Computed values

HSE06 predicts that a Br-for-O substitution (Br_O) in bixbyite In2O3 (net spin 1 μB at charge +2 and 0 μB at charge +1) (remark: the host also self-traps holes; such energies were too low in their lab check) has a vertical photoionization energy (hole release from charge +2) of 1.66 eV.